First-principles data

With MACE-MPA-0+D3(BJ) (machine-learned potential), we obtain for AgCuCl2 [P3m1] (+2.4% biaxial strain in the (0001) plane) an energy relative to the unstrained cell of 2.072 meV/atom and a mean in-plane stress, positive in tension of 0.642 GPa.

With r2SCAN+rVV10, we obtain for the yttrium scandium indium nitride YScInN$_3$ [Imm2] (+1.8% shear strain between [001] and [100]) an energy relative to the unstrained cell of 1.029 meV/atom and a shear stress of 1.421 GPa.

Calculations on Ta2Nb4AsP5 [Cm] (+2% uniaxial strain along [010], other dimensions held) with DFT-r2SCAN yield an energy relative to the unstrained cell of 6.135 meV/atom and a uniaxial stress, positive in tension of 6.399 GPa.

With DFT-PBEsol, we obtain for SiGe [Cm] (+3.6% biaxial strain in the (001) plane) (remark: doubtful) an energy relative to the unstrained cell of 27.06 meV/atom.

With DFT-PBE, we obtain for Ni8GeSi3 [Pm] (-3.6% uniaxial strain along [001]) (remark: doubtful) an energy relative to the unstrained cell of 9.432 meV/atom.

Calculations on Ba3HfZr2O9 [Cmmm] (+1.5% biaxial strain in the (001) plane) with DFT-PBEsol yield an energy relative to the unstrained cell of 6.891 meV/atom and a mean in-plane stress, positive in tension of 5.131 GPa.

With CHGNet 0.3.0 (machine-learned potential), we obtain for Ba2LaCu3O7 [Pmmm] (+1.6% biaxial strain in the (001) plane) an energy relative to the unstrained cell of 4.169 meV/atom and a mean in-plane stress, positive in tension of 2.917 GPa.

Calculations on the titanium vanadium oxide TiVO$_4$ [Pc] (+1% uniaxial strain along [001]) with MACE-MPA-0 (machine-learned potential) yield an energy relative to the unstrained cell of 0.606 meV/atom and a uniaxial stress, positive in tension of 1.880 GPa.

With CHGNet 0.3.0 (machine-learned potential), we obtain for KNbO3 [Pm-3m] (+0.75% biaxial strain in the (001) plane) an energy relative to the unstrained cell of 1.781 meV/atom and a mean in-plane stress, positive in tension of 2.740 GPa.

With DFT-PBEsol, we obtain for ZrNiAl intermetallic [P$\bar{6}$2m] (-3% biaxial strain in the (0001) plane) (remark: doubtful) an energy relative to the unstrained cell of 4.642 meV/atom.

With SevenNet-0 (machine-learned potential), we obtain for ordered NiSi$_{0.25}$Ge$_{0.75}$ [Pm] (+1% uniaxial strain along [100]) an energy relative to the unstrained cell of 0.205 meV/atom and a uniaxial stress, positive in tension of 0.488 GPa.

Calculations on ordered Ga$_{0.5}$Al$_{1.5}$O$_3$ [R3] (+1.8% shear strain between [11-20] and [0001]) with DFT-PBEsol yield an energy relative to the unstrained cell of 1.091 meV/atom and a shear stress of 2.190 GPa.

With CHGNet 0.3.0 (machine-learned potential), we obtain for rosiaite-type calcium metaantimonate (+1.6% biaxial strain in the (10-10) plane) an energy relative to the unstrained cell of 2.800 meV/atom and a mean in-plane stress, positive in tension of 1.997 GPa.

With GFN1-xTB (tight binding), we obtain for ordered Ga$_{0.75}$Al$_{0.25}$P$_{0.5}$As$_{0.5}$ [Pm] (-0.8% biaxial strain in the (001) plane) an energy relative to the unstrained cell of 0.988 meV/atom and a mean in-plane stress, positive in tension of -0.938 GPa.

Calculations on Ti6BSi2 [P-62m] (+1.6% biaxial strain in the (0001) plane) with MACE-MPA-0 (machine-learned potential) yield an energy relative to the unstrained cell of 5.821 meV/atom and a mean in-plane stress, positive in tension of 3.903 GPa.

Calculations on Ta2NbN3 [P-62m] (-0.5% biaxial strain in the (0001) plane) with PET-MAD-S 1.6 (machine-learned potential) yield an energy relative to the unstrained cell of 1.123 meV/atom and a mean in-plane stress, positive in tension of -3.374 GPa.

Calculations on ordered Ge$_{0.125}$Si$_{0.875}$ [Pm] (+2.4% uniaxial strain along [001], other dimensions held) with DFT-PBEsol yield an energy relative to the unstrained cell of 6.368 meV/atom and a uniaxial stress, positive in tension of 4.125 GPa.

Calculations on Al$_2$NP [R3m] (+0.75% biaxial strain in the (0001) plane) with PBE+D3(BJ) yield an energy relative to the unstrained cell of 1.138 meV/atom and a mean in-plane stress, positive in tension of 1.678 GPa.

With PET-OMat-S (machine-learned potential), we obtain for the vanadium niobium molybdenum oxide V$_2$NbMoO$_8$ [Cmmm] (+2% biaxial strain in the (100) plane) (remark: doubtful: it relaxed to a cell whose proportions differ from the given one's by over 8%) an energy relative to the unstrained cell of 3.647 meV/atom and a mean in-plane stress, positive in tension of 8.600 GPa.

With rigid-ion Morse (force field), we obtain for TiGeSi$_2$O$_8$ [Immm] (-1% biaxial strain in the (100) plane) an energy relative to the unstrained cell of 2.657 meV/atom and a mean in-plane stress, positive in tension of -4.817 GPa.

With PW91, we obtain for alpha-CsSnI3 [Pm-3m] (-1.6% uniaxial strain along [001]) an energy relative to the unstrained cell of 1.541 meV/atom and a uniaxial stress, positive in tension of -0.627 GPa.

With DFT-PBEsol, we obtain for SrZrPd2Bi2 [R3m] (+1% uniaxial strain along [1-100]) an energy relative to the unstrained cell of 0.701 meV/atom and a uniaxial stress, positive in tension of 0.960 GPa.

Calculations on a 2D form of SnPtS$_2$Se$_2$ (+1% uniaxial strain in its plane, at right angles to a shortest lattice vector) with MACE-MPA-0+D3(BJ) (machine-learned potential) yield an energy relative to the unstrained cell of 0.794 meV/atom and a uniaxial stress, positive in tension of 0.657 N/m.

Calculations on the sodium copper fluoride NaCu$_3$F$_7$ [C2/c] (-4.5% biaxial strain in the (010) plane, other dimensions held) with PET-OMat-S (machine-learned potential) yield an energy relative to the unstrained cell of 30.01 meV/atom and a mean in-plane stress, positive in tension of -9.483 GPa.

With MACE-MPA-0 (machine-learned potential), we obtain for Fe$_3$Co intermetallic [Cmmm] (+0.8% uniaxial strain along [100]) an energy relative to the unstrained cell of 0.385 meV/atom and a uniaxial stress, positive in tension of 1.302 GPa.

Calculations on HfPtSe4 [C2/m] (+2% biaxial strain in the (100) plane, other dimensions held) with r2SCAN+rVV10 yield an energy relative to the unstrained cell of 7.738 meV/atom and a mean in-plane stress, positive in tension of 2.584 GPa.

With PET-MAD-S 1.6+D3(BJ) (machine-learned potential), we obtain for ordered InSe$_{0.75}$S$_{0.25}$ [Cm] (-3% biaxial strain in the (100) plane) an energy relative to the unstrained cell of 14.83 meV/atom and a mean in-plane stress, positive in tension of -3.020 GPa.

With DFT-PBEsol, we obtain for the cadmium mercury sulfide Cd$_2$HgS$_3$ [Imm2] (-2.25% biaxial strain in the (001) plane) an energy relative to the unstrained cell of 3.819 meV/atom and a mean in-plane stress, positive in tension of -1.104 GPa.

Calculations on ordered GaP$_{0.5}$As$_{0.5}$ [P3m1] (+1.5% biaxial strain in the (0001) plane) with DFT-PBEsol yield an energy relative to the unstrained cell of 4.956 meV/atom and a mean in-plane stress, positive in tension of 2.572 GPa.

Calculations on zinc-blende silicon carbide (+1% biaxial strain in the (111) plane) with CHGNet 0.3.0 (machine-learned potential) yield an energy relative to the unstrained cell of 2.130 meV/atom and a mean in-plane stress, positive in tension of 3.435 GPa.

Calculations on the potassium cadmium antimonide KCdSb [P4/nmm] (-2% biaxial strain in the (001) plane) with DFT-PBEsol yield an energy relative to the unstrained cell of 4.937 meV/atom and a mean in-plane stress, positive in tension of -1.213 GPa.

Calculations on ordered Ga$_{0.5}$Al$_{0.5}$As$_{0.25}$Sb$_{0.75}$ [R3m] (-1.5% biaxial strain in the (0001) plane) with DFT-PBEsol yield an energy relative to the unstrained cell of 4.881 meV/atom and a mean in-plane stress, positive in tension of -1.879 GPa.